First-principles data

A (001) slab of Sc₂Au₃ [I4/mmm, No. 139] was studied in r²SCAN, where its E_surf equals 1.4 J/m2.

A (0001) slab of LiPt [P6̄m2, No. 187] was studied in PBE, where its E_surf equals 1.2 J/m2.

Within r²SCAN, a (311) slab of LuZrOs₂ [Fm3̄m, No. 225] is found to have an E_surf of 2.3 J/m2.

Within PBE, a (103) slab of CsRh₂Se₂ [I4/mmm, No. 139] is found to have an E_surf of 0.2 J/m2.

A (101) slab of AcIrSi [I4₁md, No. 109] was studied in r²SCAN, where its E_surf equals 1.1 J/m2.

Within PBE, a (110) slab of V₃Pt [Pm3̄m, No. 221] is found to have an E_surf of 2.3 J/m2.

A (101̄0) slab of ZrOs₂ [P6₃/mmc, No. 194] was studied in PBE, where its E_surf equals 2.8 J/m2.

A (311) slab of PtBe₅ [F4̄3m, No. 216] was studied in r2SCAN+rVV10 (remark: may be polar), where its E_surf equals 2.6 J/m2.

Within r2SCAN+rVV10, the (001) surface of La2ThTe3 [Immm] is found to have an E_surf of 0.6 J/m2.

Within r²SCAN, a (031) slab of farringtonite trimagnesium phosphate [P2₁/c, No. 14] is found to have an E_surf of 1.0 J/m2.

A (101̄2) slab of SrPdAs [P6₃/mmc, No. 194] was studied in r²SCAN, where its E_surf equals 0.8 J/m2.

A (0001) slab of ReSiB₂P₃ [P6₃mc, No. 186] was studied in r²SCAN (remark: may be polar), where its E_surf equals 2.4 J/m2.

Within r²SCAN, a (21̄1̄6) slab of CoRhO₃ [R3̄, No. 148] (no spin) is found to have an E_surf of 2.1 J/m2.

The (110) surface of LaRh3Si2 [Imma] was studied in r²SCAN, where its E_surf equals 1.9 J/m2.

Within r²SCAN, a (001) slab of Ba₂Rh₃IrP₄ [P4̄m2, No. 115] is found to have an E_surf of 0.7 J/m2.

Within rev-vdW-DF2, a (100) slab of SrSI [P2₁/c, No. 14] is found to have an E_surf of 0.1 J/m2.

Within r2SCAN+rVV10, a (100) slab of CsNO₂ (cesium nitrite) [Cm, No. 8] is found to have an E_surf of 0.1 J/m2.

A (110) slab of Th₂Al [I4/mcm, No. 140] was studied in PBE, where its E_surf equals 1.3 J/m2.

Within PBE, the (331) surface of C15 CaAl2 [Fd-3m] is found to have an E_surf of 0.9 J/m2.

A (101̄7) slab of AcPaO₄ [R3̄m, No. 166] was studied in r2SCAN+rVV10, where its E_surf equals 1.1 J/m2.

A (110) slab of BaPbP [P4/nmm, No. 129] was studied in r²SCAN, where its E_surf equals 0.3 J/m2.

A (001) slab of ReAl [P4/nmm, No. 129] was studied in PBE, where its E_surf equals 1.7 J/m2.

Within PBE, a (001) slab of ThNi₂ [I4/mmm, No. 139] (no spin) is found to have an E_surf of 0.8 J/m2.

A (112) slab of perovskite strontium stannate [Pnma, No. 62] was studied in r²SCAN, where its E_surf equals 1.4 J/m2.

Within r2SCAN+D4, a (011) slab of YCl₃ (yttrium chloride) [Cmcm, No. 63] is found to have an E_surf of 0.2 J/m2.

A (101̄0) slab of Hf₂Pt₅Au [P6̄2m, No. 189] was studied in r²SCAN, where its E_surf equals 2.0 J/m2.

Within r²SCAN, a (111) slab of CrB-type ZrAl [Cmcm, No. 63] is found to have an E_surf of 1.7 J/m2.

The (11-20) surface of Ba2Pd3Tl [R-3m] (another cut) was studied in r²SCAN, where its E_surf equals 0.6 J/m2.

Within PBE, a (0001) slab of CsTi₂S₄ [R3̄m, No. 166] is found to have an E_surf of 0.2 J/m2.

A (101̄0) slab of AuTiS₂ [P6̄m2, No. 187] was studied in PBE, where its E_surf equals 0.8 J/m2.

The (10-10) surface of MgTiO2 [P63/mmc] was studied in r²SCAN, where its E_surf equals 1.7 J/m2.

A (110) slab of Th₂Ge [I4/mcm, No. 140] was studied in r²SCAN, where its E_surf equals 1.4 J/m2.